Simulation summary

free-standing rutile (P42/mnm) SnO2(110) slab with 3 cation layers, bare; one-shot HSE06 on r²SCAN+rVV10 orbitals and geometries (remark: not checked against measurements); surface energy σ (mean of both faces) 1.29 J/m^2; total energy referenced to the bulk rutile structure (space group P42/mnm) 579.1 meV per cation
Ta2Co (I4/mcm), r2SCAN structure; PBEsol + Boltzmann transport with a constant mean free path (remark: not checked against measurements); transverse ordinary magnetoresistance Δρ/ρ_0 (three-axis mean, B × mean free path = 100 T·nm) 1.9 %; transverse ordinary magnetoresistance Δρ/ρ_0 (three-axis mean, B × mean free path = 1000 T·nm) 47 %; longitudinal orbital magnetoresistance Δρ/ρ at Bℓ = 100 T nm, averaged over three axes 1.1 %; longitudinal orbital magnetoresistance Δρ/ρ at Bℓ = 1000 T nm, averaged over three axes 25 %
bare Mo(110), N atom (bonded to 2 C and Hf, and to Mo of the surface; one of 3 alike) of intact adsorbed HfCp(NMe2)3, coverage 0.89 per nm²; r²SCAN on r²SCAN+rVV10 geometries; ground-state Bader charge of N -1.27 e; Bader charge of N with the core hole (hole charge included) -1.22 e; ΔN_Bader of the adsorbate (core-hole state minus ground state, overestimates charge transfer) 0.64; difference between the highest and lowest initial-state N 1s shifts of like atoms 0.15 eV
Ge-doped rocksalt Al0.75Sc0.25N with Ge on 6.25% of cation sites and charge-compensating cation vacancies on 2.08%, stress-free, one quasi-random Al32Sc12Ge3N48 cell; HSE06 on r²SCAN+rVV10 geometries (remark: not checked against measurements); VBM position with the wurtzite VBM as zero, anion-aligned 0.16 eV; ΔE_c relative to wurtzite (anion-aligned) -0.70 eV
SiH4/β-Si3N4(0001) with 6.0 NH2 and 6.0 NH per nm², coverage 0.67 per nm², intact; RPBE-D3//r²SCAN+rVV10 (remark: not checked against measurements); electronic adsorption energy ΔE_ads, exothermic negative -0.23 eV
a-SiO2 with a surface OH coverage of 4.1 per nm², triisobutylaluminium adsorbed, 1.45 nm² cell; r²SCAN+rVV10 (remark: one patch of a glass that a learned potential made; the slab has a lower form); d(Al_ads–O_surf), shortest 1.99 Å; net QTAIM (Bader) charge of the adsorbed species 0.05 e
amorphous SiOCN with 11 at.% H (Si40O40N18C10H14 model), reaction Si-C + NH3 → Si-NH2 + H-C of one molecule with one Si-C bond, mean over 3 typical bonds; r²SCAN+rVV10 (remark: barely checked against measurements; the glass is a bond-switching model; probably about 0.2 eV too low, to judge by coupled cluster on molecules); reaction barrier measured from the free molecule and the empty glass 2.18 eV
the gas-phase ion-pair formation e⁻ + GeH(NMe2) → GeH⁺ + NMe2⁻ + e⁻; PBE0-D3(BJ)//ωB97X-D3(BJ) (remark: not checked against measurements); 0 K thermochemical threshold energy 10.67 eV
Si(111), with one H on each top Si atom, reaction Si-H* + GaMe3 → Si-GaMe2* + CH4 (ligand exchange on a hydrogen-ended surface), 1.15 nm² cell; transition-state theory on HSE06-D3(BJ)//r²SCAN+rVV10 with a ωB97M-V cluster correction (remark: not checked against measurements); decadic logarithm of the unimolecular rate constant (s⁻¹) for reaction of the adsorbed complex at 300 °C -1.2; decadic logarithm of the unimolecular rate constant (s⁻¹) for reaction of the adsorbed complex at 400 °C 0.7
cleavage of the Si–H bond in the SiH(GeH3)F–H cluster model of SiGe by HF2⁻ in aqueous solution, 3 further explicit waters, etchant at 1 mol/L, associative path; ωB97M-V/SMD//B3LYP-D4 (remark: this method missed its lab check; the change with temperature is unreliable); activation free energy at 80 °C (largest rise from the reactants or any earlier minimum) 66.7 kJ mol⁻¹; lg(k/s⁻¹) per bond from Eyring theory at 80 °C and c(etchant) = 1 mol/L 3.0
amorphous Si28B6P4O75 (BPSG, 3 B : 2 P : 14 Si), reaction Si-O + H2O → Si-OH + H-O of one molecule with one Si-O bond, at one 1.61 Å bond picked as typical, with the attacked Si bonded to 4 O, and the leaving O to 2 Si at an angle of 144° to the bond; transition-state theory on r²SCAN+rVV10 (remark: not checked against measurements; the glass is a bond-switching model; other bonds change too; includes the molecule's move from another atom, where it may react more easily; no tunnelling or back reaction); log₁₀(k_0/s⁻¹) at 25 °C, with the zero-point term absorbed into the prefactor k_0 14.5; decadic logarithm of the rate coefficient in s⁻¹ for a molecule in the site neighbouring the bond at 400 °C -1.6; log₁₀(k_0/s⁻¹) at 400 °C, with the zero-point term absorbed into the prefactor k_0 14.0; decadic logarithm of the rate coefficient in s⁻¹ for a molecule in the site neighbouring the bond at 900 °C 4.9; log₁₀(k_0/s⁻¹) at 900 °C, with the zero-point term absorbed into the prefactor k_0 13.9
amorphous In-Ga-Zn-O (In:Ga:Zn = 3:1:2), In atom (bonded to 6 O; 3.47 Å from the defect) at interstitial H (charge -1; as H on metal; nearest metals Zn at 1.8 Å, In at 1.8 Å, Ga at 2.3 Å, Zn at 2.6 Å and In at 3.5 Å); LAK on r²SCAN geometries (remark: such values missed their lab check, which had only other elements; a learned potential made the glass; usually not the lowest form at this charge); ¹¹⁵In NMR quadrupolar coupling parameter C_Q 218 MHz
bilayer of a-Al2O3 on top of a-InGaZn4O7, Zn atom (bonded to 3 O at 1.95 to 2.07 Å; 2.0 Å from the defect's centre; 1.1 Å into the amorphous InGaZn4O7 from the interface) at N on O's site with added H (charge 0; 1.7 Å into the amorphous InGaZn4O7 from the interface) in a stack; HSE06 (remark: one small model of the interface; a lower structure may be missing); IAO partial charge on Zn in the ground state 1.51 e
gas-phase ion-pair formation e⁻ + SiHEt → SiH⁻ + C2H5⁺ + e⁻; PBE0-D3(BJ)//ωB97X-D3(BJ) (remark: not checked against measurements); 0 K thermochemical threshold energy 9.70 eV
one Mo atom on suspended graphene containing a single C vacancy; r²SCAN+rVV10 (remark: this method missed its lab check); adsorption energy at the most stable site, relative to the isolated atom (positive = bound) 7.02 eV; E_TS (through-sheet penetration, free atom = 0) -2.63 eV; energy relative to bulk Mo at its deepest site -1.03 eV; energy relative to bulk Mo at the transition state for passing through 3.36 eV; energy of the most strongly bound site measured from the adatom state on the pristine sheet -6.72 eV; energy difference between the penetration transition state and an adatom on the pristine sheet, positive if the transition state is higher -2.33 eV
amorphous In-Ga-Zn-O (In:Ga:Zn = 2:1:1), Ga atom (bonded to 5 O at 1.85 to 2.02 Å), defect-free, quenched sample 2; LAK on r²SCAN geometries (remark: such values missed their lab check; a learned potential made the glass); ⁷¹Ga QCC (C_Q) 7.6 MHz
gas-phase EI fragmentation BH(NH2)2 + e⁻ → [B(NH2)2]⁺ + H + 2e⁻; ωB97M-V//ωB97X-D3(BJ) (remark: not checked against measurements); 0 K thermochemical threshold energy 10.27 eV
polar orthorhombic (Pca21) Hf0.5Zr0.5O2 with Mg on 3.12% of the cation sites and compensating vacancies on 1.56% of the O sites, (111) film at +1% biaxial strain, one quasi-random Zr16Hf15MgO63 cell, single domain, axis 1 the long one and 3 along the polarization as counted from fluorite; r2SCAN (remark: not checked against measurements); piezoelectric strain coefficient d33,f of a clamped thin film, normal to the film plane -1.51 pm/V
non-crystalline InGaZnO4 formed by cooling at 3 kelvin per picosecond, Zn atom (bonded to 4 O; to 5 O without the defect; 2.46 Å from the defect) at an O vacancy holding two H (charge 0; as two H on metals; the missing O was bonded to 1 In, 1 Ga and 2 Zn; nearest metals Ga at 1.9 Å, Zn at 2.2 Å, In at 2.4 Å, Zn at 2.5 Å and Ga at 3.5 Å); r2SCAN (remark: such values missed their lab check; a learned potential made the glass); ⁶⁷Zn quadrupole coupling C_Q (eQV_zz/h) -36.0 MHz; η (EFG) 0.73
monoclinic HfO2 (P21/c), Tc on Hf's site, net spin 1 μB at charge -4 and 0 μB at charge -5; HSE06 (remark: one charge is never the lowest (negative U)); generalized coordinate change ΔQ, charge states -4/-5 2.40 amu^½ Å; maximum atomic displacement between charge states -4 and -5 0.13 Å
Ir(111)-(2×2) with 0.25 ML of O in fcc sites, C atom (in C4H10AlO; bonded to 3 H and Al) of reacted AlMe2(OiPr) (split into C4H10AlO (on Ir and O) and CH3 (on O)), coverage 0.98 per nm²; RPBE ΔSCF on r²SCAN+rVV10 geometries (remark: its lab check passed, but had no case like this; other products may be lower); C 1s binding energy (referenced to the Fermi level, calibrated to one measured line) 283.13 eV
a-In-Zn-O (cation ratio In:Zn = 1:1), O atom (bonded to 2 In and 2 Zn at 1.93 to 2.24 Å), defect-free, quenched sample 4; HSE06 on r²SCAN geometries (remark: such values missed their lab check; a learned potential made the glass); ¹⁷O QCC (C_Q) -1.92 MHz
polar orthorhombic (Pca21) HfO2 with Dy on 6.25% of the cation sites and compensating vacancies on 1.56% of the O sites, stress-free, one quasi-random Hf30Dy2O63 cell, uniform polarization reversal with the polar and spacer layers swapping roles; r²SCAN+rVV10 (remark: another path to the same state is lower; 4f levels left out); transition-state cell volume normalized per cation site 35.59 Å³; calculated band-gap energy (at the transition state) 3.96 eV
Ge:N (Fd-3m, [N] = 2.0×10²⁰ cm⁻³, 0.463% of Ge sites), periodic array of neutral dopants, at the undoped r2SCAN lattice, no spin-orbit coupling, conduction band edge taken at L; TASK on r²SCAN geometries (remark: not checked against measurements); conduction band velocity normalized to the undoped band's at the level one electron per dopant would reach (corrected for the dopant array's band folding) 0.78; unfolded CB spectral weight at E_F assuming 1 e⁻ per dopant 77 %; fraction of conduction-band weight on nitrogen at the level one electron per dopant would fill to 2.0 %; percentage contribution of the replaced atom to the undoped conduction band, at the level it would fill to if each dopant gave one electron 0.5 %